DFT results

reaction Al(CH3)3I* + Cu* → Al(CH3)2I* + Cu(CH3)* on Cu(111) by rev-vdW-DF2 (remark: this method puts whole depositions too far uphill; an adsorbate has partly split) -> reaction energy E_rxn, non-interacting separate adsorbates -0.50 eV
model 3 of the SiO2/Si(001) interface, Si dangling bond (backed by three Si, a centre of the Pb family) with added O near the interface, 0.9 Å into the Si from interface 1 by r²SCAN (remark: one site in one model; one charge is only metastable; a lower structure may be missing; the passivant also bonds to other atoms; includes a wider rearrangement of the stack; its rebonding leaves an atom further out short of a bond; the same calculation in HSE06 missed its lab check) -> thermodynamic transition level ε(0/-1) relative to the Si valence band maximum 0.92 eV
an extra H atom in amorphous W4N, in one cell, at the highest saddle of the easiest endless path, with nearby atoms W 1.70, W 1.77, W 1.80 Å away by r²SCAN (remark: a learned potential made the glass) -> imaginary vibrational wavenumber of the hydrogen atom in a frozen host matrix, lowest of three modes 461 cm⁻¹, partial-Hessian vibrational frequency (only the H atom displaced, middle of three modes) 1690 cm⁻¹, highest of the three normal-mode frequencies of hydrogen in a rigid host 2205 cm⁻¹
Ga3AlP4 in P-43m, Co on Ga's site, an ordered alloy by DD-RSH-CAM (remark: less sure for a partly filled d or f shell; this method missed its lab check) -> (1-/0) charge transition level above the VBM 0.23 eV, (1-/0) charge transition level below the CBM 2.15 eV
m-hafnia, Lu-vacancy pair (LuHf–VO), charge 0, spin 1/2, on the O site with 3 Hf at a mean 2.08 Å, about C1 symmetry by r2SCAN on HSE06 geometries -> sum of Hf atomic spin populations 0.52 electrons, sum of Lu atomic spin populations 0.15 electrons, sum of O atomic spin populations 0.33 electrons
monoclinic ZrO2 in P21/c, Ca on Zr's site next to Ta on Zr's site, charge 0, spin 1/2, about C1 symmetry, nucleus: O with 2 Zr at 2.13 to 2.22 Å and 1 Ca at 2.28 Å, with the most spin by DD-PBE0 on HSE06 geometries (remark: this charge is never the stable one) -> Fermi contact hyperfine coupling a_iso of ¹⁷O -37.5 MHz, anisotropic ¹⁷O hyperfine coupling constant b (A∥ = a + 2b) -122 MHz, ¹⁷O CQ -14.8 MHz, net spin within the atom's Voronoi cell 0.830 electrons
anatase titania in I41/amd, No. 141, N substituting for O (NO), net spin 0 μB at charge +5 and 1 μB at charge +4 by r²SCAN (remark: it has rearranged away from the named sites; one charge is never the lowest (negative U); the host also self-traps holes; such barriers missed their lab check, and real ones can be far lower) -> height of the crossing point above the initial-state minimum in the configuration coordinate diagram, hole capture at q = +4 0.00 eV
amorphous indium-zinc oxide (1:2 In:Zn), O atom (bonded to 2 In and 2 Zn; 2.29 Å from the defect) at an O vacancy holding one H (charge +1; as H on metal; the missing O was bonded to 5 Zn; nearest metals Zn at 1.9 Å, Zn at 2.0 Å, Zn at 2.1 Å, Zn at 2.4 Å and Zn at 2.5 Å) by LAK on r2SCAN geometries (remark: such values missed their lab check; a learned potential made the glass) -> C_Q (e²qQ/h) of ¹⁷O 2.40 MHz
diffusion of the interstitial C along the coincidence interface of Al3Sc(111) with N-terminated wurtzite AlN(000-1), matched at 4:13 surface cells, rotated by 13.9°, AlN strained by 3.2% and 3.2% by r²SCAN (remark: this method missed its lab check; an idealized interface) -> energy of the defect at the boundary minus that of the same defect in bulk Al3Sc -1.32 eV
fluorinated monoclinic ZrO2(-111), with 18.0 F per nm², reaction Zr(acac)* + F* + Hacac(g) → Zr(acac)2* + HF(g) at a top Zr atom (originally bonded to 6 F; already out on the surface, 6.4 Å from its lattice site), in a rebuilt form of the surface, 1.33 nm² cell by ωB97M-V//r2SCAN+rVV10 (remark: not checked against measurements; includes a rearrangement of the surface; the last uptake includes an O atom's return to its site; the surface has many rebuilt forms, and lower ones may exist; the surface is metastable, as it has a lower form) -> ΔE of ligand uptake -0.85 eV
amorphous indium-gallium oxide (1:5 In:Ga), Ga atom (with a share of the trapped electrons; neighbours O at 1.90, 1.95 and 2.04 Å; nearest metal In at 2.66 Å; 2.61 Å from the defect) at interstitial H (charge -1; as a hydroxyl; nearest metals Ga at 2.4 Å, Ga at 2.6 Å, Ga at 2.7 Å, Ga at 2.7 Å and Ga at 2.8 Å) by r2SCAN ΔSCF (remark: not checked against measurements; a learned potential made the glass; metals trap two of the electrons, and in HSE06 such forms are almost never as stable as charge +1; without the cell's charged background, about 0.2 eV higher per unit of positive charge) -> ΔBE(Ga 2p) relative to the Ga mean in the defect-free film -0.11 eV
near-interface V_O–H defect in the o-Hf0.5Zr0.5O2(100)/a-SiO2 stack, 1.8 Å into the orthorhombic Hf0.5Zr0.5O2 from interface 2 by HISS (remark: one site in one model; the same calculation in HSE06 missed its lab check) -> ε(+1/-1) above the valence band of orthorhombic-phase Hf0.5Zr0.5O2 5.60 eV
perovskite (SrTiO3)_8 containing 4 Sr-site Ba and 4 Ti-site Hf, one quasi-random cell, stress-free, space group Cc, pseudocubic axes a ≤ b ≤ c, single domain at 0 K and fixed strain by LDA (remark: the same calculation in r2SCAN+rVV10 missed its lab check; the cell is polar, so this may be a frozen ferroelectric's response; omits the quantum motion that keeps real SrTiO3 non-polar) -> isotropic average of the static dielectric tensor 53.7, static κ along the a axis 62.3, static εr along b 49.4, static relative permittivity along the c axis 49.4
am-In2O3, O atom (bonded to 4 In; 3.27 Å from the defect) at interstitial H (charge -1; as a hydroxyl; nearest metals In at 2.6 Å, In at 2.7 Å, In at 2.7 Å, In at 2.8 Å and In at 2.9 Å) by HSE06 on r2SCAN geometries (remark: such values missed their lab check; a learned potential made the glass; it may ionize in a larger cell; metals trap two of the electrons, and in HSE06 such forms are almost never as stable as charge +1; includes a lasting rearrangement of the glass) -> C_Q (e²qQ/h) of ¹⁷O -3.42 MHz
water attack on the Si-O bond of SiF3-OH, assisted by H3PO4, in aqueous solution, 3 further explicit waters, etchant at 1 mol/L, associative path by LC-ωPBE-D3(BJ)/SMD//B3LYP-D4 (remark: this method missed its lab check) -> Gibbs free energy change at 25 °C on going from the separated reactants to transition state 4 (breaking of the Si-O bond) 29.2 kJ mol⁻¹, Gibbs free energy change from the separated reactants to the product complex at 25 °C 8.8 kJ mol⁻¹
Ge(110) surface with each topmost Ge atom bonded to one H atom, etch step (*Ge)(*GeH)GeF2 + HF(g) + H2O(g) → (*GeH)GeF3 + *GeH + H2O(g) (HF breaking the Ge-Ge back bond, with H2O as the proton's relay; once the site has reacted with 1 HF), 1.36 nm² cell by r2SCAN+rVV10 -> ZPVE correction to ΔE_coads of the two molecules in the pre-reaction state 0.17 eV
short-circuited Ru(0001)/ZrO2(111)/Ru(0001) capacitor with a polar Pca2_1 film, 6 cation planes thick, hcp Ru strained to fit the film, abrupt single-domain model, polarization counted from cubic fluorite, with 1/2 O removed and 1/2 N added for each outermost cation at its top interface by TASK on r2SCAN+rVV10 geometries (remark: not checked against measurements) -> ΦBn(P↑) − ΦBn(P↓), averaged over both interfaces -0.20 eV
amorphous oxide with a metal composition of In:Ga:Zn = 5:1:6, O atom (bonded to 2 In and 2 Zn; 2.89 Å from the defect) at interstitial H (charge +1; as a hydroxyl; nearest metals Zn at 2.4 Å, Zn at 2.4 Å, In at 2.6 Å, Ga at 2.7 Å and In at 2.9 Å) by r²SCAN (remark: not checked against measurements; a learned potential made the glass; without the cell's charged background, about 0.2 eV higher per unit of positive charge; with the core hole its sign may differ) -> initial-state O 1s binding energy relative to the average for oxygen in the defect-free film 0.25 eV, initial-state oxygen 1s core-electron binding energy minus that of the same atom without the defect 0.02 eV
indium gallium zinc oxide in R3m, No. 160, W substituting for Zn (WZn), ordered model, charge +4 by r2SCAN + T-matrix (remark: not checked against measurements; the defect's scattering is probably a little low; a charged defect's resonance can depend on the cell's size; the real, disordered material conducts heat much less well) -> lowest phonon resonance frequency (sharp or broad resonance) in the scattering phase shifts 2.2 THz
reaction SiH3CH3* → CH3* + SiH3* on Si-terminated PtSi(011) (axes b < a < c) precovered with 3.8 CH3 per nm², 1.58 nm² cell by r2SCAN+rVV10//rev-vdW-DF2 (remark: the same calculation in rev-vdW-DF2 missed its lab check on clean surfaces' barriers; it binds differently on the clean surface) -> transition-state energy relative to that on the clean surface, both referenced to the gas phase 0.07 eV
amorphous In-Ga-Zn oxide (In:Ga:Zn = 1:1:2), Zn atom (bonded to 4 O; 2.74 Å from the defect) at an O vacancy holding two H (charge 0; as two H on metals; the missing O was bonded to 2 In and 2 Zn; nearest metals Zn at 1.8 Å, In at 2.2 Å, In at 2.4 Å, Zn at 2.6 Å and Ga at 3.3 Å) by r²SCAN (remark: not checked against measurements; a learned potential made the glass; with the core hole its sign may differ) -> initial-state Zn 1s binding energy relative to the average for zinc in the defect-free film -0.33 eV, initial-state zinc 1s core-electron binding energy minus that of the same atom without the defect 0.22 eV
indium(III) phosphide, N-Si pair (NP–SiIn), charge +1, C3v symmetry, local vibrational mode: the highest of 6, mainly a stretch of Si-N by HSE06 at r2SCAN's lattice -> harmonic vibrational frequency (64-site supercell, single k-point) 641 cm⁻¹
one N2 molecule on free-standing monolayer h-BN with a triangular 16-atom hole (ten B and six N) whose 12 rim atoms are replaced by O, the relaxed defect's two sides differ, and one is called the upper by RPBE-D3(0) on r2SCAN+rVV10 geometries (remark: r2SCAN+rVV10 missed its lab check on the few such cases measured) -> adsorption energy (in its physisorption well on the way in from above, negative if bound) -0.143 eV
unmodified molybdenum (110), ordered monolayer of the carboxylic acid C7H5F9O2 (R-COOH → RCOO* + ½ H2, R = 1H,1H,2H,2H-perfluorohexyl), 3.58 molecules per nm², 1 per cell by rev-vdW-DF2 (remark: a carboxylate has bent over, and binds through its carbon too) -> number of gauche defects in the chains 0 per cell, average number of bonds between adsorbate and surface, Nb 8 per molecule, mean bond length between adsorbate O and surface Mo 2.21 Å, mean bond length between adsorbate C and surface Mo 2.49 Å